Calculated properties

triclinic In2 Se3 Te1 Zn1 (P1, triclinic) by r2SCAN+SOC → undoped Seebeck coefficient at 600 K -532 uV/K, undoped Seebeck coefficient at 900 K -384 uV/K
tetragonal Ga4 Ge1 Sb2 Te1 (I-42m, tetragonal) by r2SCAN+SOC (remark: The undoped crystal's own electrons and holes change the coefficient by 10 μV/K or more up to 10¹⁸ per cm³ at 600 K and up to 10¹⁹ at 900 K, and the second set's often at heavier doping and lower temperature too. Those values, of which some even have their sign reversed, hang on the gap, and on giving electrons and holes the same relaxation time. r2SCAN usually makes a gap too narrow. HSE06 gives these bands a gap of 0.74 eV) → undoped Seebeck coefficient at 300 K -336 uV/K, undoped Seebeck coefficient at 600 K -194 uV/K, undoped Seebeck coefficient at 900 K -147 uV/K
orthorhombic Cu1 Hf1 S4 Y1 (Imma, orthorhombic) by HSE06+SOC → thermoelectric power of the undoped crystal parallel to the a axis at 600 K -20 uV/K, thermoelectric power of the undoped crystal parallel to the a axis at 900 K -95 uV/K, thermopower S (undoped, b direction, 600 K) -569 uV/K, thermopower S (undoped, b direction, 900 K) -332 uV/K, thermopower S (undoped, c direction, 600 K) -238 uV/K, thermopower S (undoped, c direction, 900 K) -115 uV/K
tetragonal Be1 Hg4 Se5 (I-4, tetragonal) by HSE06+SOC → thermoelectric power of the undoped crystal parallel to the a axis at 300 K -695 uV/K, thermoelectric power of the undoped crystal parallel to the a axis at 600 K -337 uV/K, thermoelectric power of the undoped crystal parallel to the a axis at 900 K -221 uV/K, thermopower S (undoped, c direction, 300 K) -711 uV/K, thermopower S (undoped, c direction, 600 K) -350 uV/K, thermopower S (undoped, c direction, 900 K) -234 uV/K
sulvanite Cu$_{3}$NbSe$_{4}$ (P-43m, cubic) by r2SCAN+SOC → undoped Seebeck coefficient at 900 K 70 uV/K
chalcopyrite AgGaSe$_{2}$ (I-42d, tetragonal) by r2SCAN+SOC (remark: The undoped crystal's own electrons and holes change the coefficient by 10 μV/K or more up to 10¹⁸ per cm³ at 900 K, and the second set's often at heavier doping and lower temperature too. Those values hang on the gap, and on giving electrons and holes the same relaxation time. r2SCAN usually makes a gap too narrow. HSE06 gives these bands a gap of 1.41 eV) → undoped Seebeck coefficient at 600 K -522 uV/K, undoped Seebeck coefficient at 900 K -364 uV/K
orthorhombic As1 Nb1 Ni1 (Pnma, orthorhombic) by HSE06+SOC → undoped Seebeck coefficient at 300 K 12 uV/K, undoped Seebeck coefficient at 600 K 9 uV/K, undoped Seebeck coefficient at 900 K 3 uV/K
orthorhombic Ba1 Te2 (Pnma, orthorhombic) by HSE06+SOC → thermoelectric power of the undoped crystal parallel to the a axis at 600 K 70 uV/K, thermoelectric power of the undoped crystal parallel to the a axis at 900 K 87 uV/K, thermopower S (undoped, b direction, 600 K) -365 uV/K, thermopower S (undoped, b direction, 900 K) -284 uV/K, thermopower S (undoped, c direction, 600 K) 646 uV/K, thermopower S (undoped, c direction, 900 K) 466 uV/K
alpha-HgI$_{2}$ by HSE06+SOC → thermoelectric power of the undoped crystal parallel to the a axis at 900 K -637 uV/K, thermopower S (undoped, c direction, 900 K) -760 uV/K
Cd2GeP4 (Pnma) by r2SCAN+SOC (remark: The undoped crystal's own electrons and holes change the coefficient by 10 μV/K or more up to 10¹⁸ per cm³ at 900 K, and the second set's often at heavier doping and lower temperature too. Those values hang on the gap, and on giving electrons and holes the same relaxation time. r2SCAN usually makes a gap too narrow. HSE06 gives these bands a gap of 1.26 eV) → thermoelectric power of the undoped crystal parallel to the a axis at 600 K 146 uV/K, thermoelectric power of the undoped crystal parallel to the a axis at 900 K 212 uV/K, thermopower S (undoped, b direction, 600 K) -652 uV/K, thermopower S (undoped, b direction, 900 K) -453 uV/K, thermopower S (undoped, c direction, 600 K) 99 uV/K, thermopower S (undoped, c direction, 900 K) 22 uV/K
monoclinic Bi1 In1 Se2 (C2/m, monoclinic) by HSE06+SOC → Seebeck coeff. (intrinsic, 3rd most conductive direction, 300 K) -4 uV/K, Seebeck coeff. (intrinsic, 3rd most conductive direction, 600 K) -16 uV/K, Seebeck coeff. (intrinsic, 3rd most conductive direction, 900 K) -33 uV/K
trigonal Mo2 S4 Se2 W1 (P3m1, trigonal) by r2SCAN+SOC (remark: The undoped crystal's own electrons and holes change the coefficient by 10 μV/K or more up to 10¹⁹ per cm³ at 900 K, and the second set's often at heavier doping and lower temperature too. Those values hang on the gap, and on giving electrons and holes the same relaxation time. r2SCAN usually makes a gap too narrow. HSE06 gives these bands a gap of 1.08 eV) → thermoelectric power of the undoped crystal parallel to the a axis at 600 K -217 uV/K, thermoelectric power of the undoped crystal parallel to the a axis at 900 K -141 uV/K